We ran LAK on SrCuMnAs2 in I-4m2 (remark: doubtful: it includes the strain energy of another functional's geometry) and found that its formation energy is -0.67 eV per atom.